NdPt$_2$(110)/GaP(110) interface / r²SCAN+rVV10 with HSE06 band edges (remark: this method failed a lab check: a barrier's change between two metals on one substrate; 4f levels left out) / electron barrier: 1.31 eV / hole barrier: 0.904 eV
Sc$_2$S$_3$(001)/CdTe(110) interface / r²SCAN+rVV10 / work of separation: 0.336 J/m² / shortest distance across: 2.61 Å / interface dipole: -0.0887 eV
Pt(111)/trigonal SiO$_2$(01$\bar{1}$1) interface / r²SCAN+rVV10 (remark: this method failed a lab check: work of separation) / work of separation: 1.13 J/m²
ZnSe(110)/InGaN$_2$(100) [wurtzite (11-20)] interface, fit 2 / r²SCAN+rVV10 / work of separation: 0.801 J/m² / shortest distance across: 1.91 Å / interface dipole: 0.945 eV
MgCl$_2$(0001)/Na$_2$S(111) heterojunction / r²SCAN+rVV10 with HSE06 band edges / valence offset (film less substrate): -4.37 eV / conduction offset (film less substrate): -0.950 eV
In(001)/RbCl(100) interface / r²SCAN+rVV10 / shortest distance across: 4.08 Å / interface dipole: 0.504 eV
In(101)/SrSnO$_3$(010) interface, fit 3 / r²SCAN+rVV10 with HSE06 band edges (remark: this method failed a lab check: a barrier's change between two metals on one substrate) / electron barrier: 0.127 eV / hole barrier: 3.45 eV
LiI(111)/Cu$_3$PSe$_4$(010) heterojunction / r²SCAN+rVV10 with HSE06 band edges / valence offset (film less substrate): -0.866 eV / conduction offset (film less substrate): 3.03 eV
ZnF$_2$(100) covered by Cu(001) / r²SCAN+rVV10 (remark: this method failed a lab check: a work of adhesion's change between two substrates) / work of separation: 0.620 J/m² / work of adhesion (at most twice the metal's surface energy): 0.623 J/m² / contact angle: 134 degrees
Fm-3m Au(110) on Pnma GdScO3(001) / r²SCAN+rVV10 with HSE06 band edges (remark: this method failed a lab check: a barrier's change between two metals on one substrate; 4f levels left out) / electron barrier: 4.34 eV / hole barrier: 1.94 eV
orthorhombic YBe$_2$C$_4$ in Cmcm / GGA-PBEsol / density: 3.04 g/cm³ / energy above competing phases: 567 meV/atom / states at Fermi level: 0.30 per eV per atom
P42/nmc ZrO2(001) on F-43m ZnSe(100) / r²SCAN+rVV10 with HSE06 band edges / valence offset (film less substrate): -3.86 eV / conduction offset (film less substrate): -0.507 eV